DFT results

[LDA] MgCd2ZnTe4 in Cm: hole eff. mass (directional harmonic avg.) = 0.191 m_e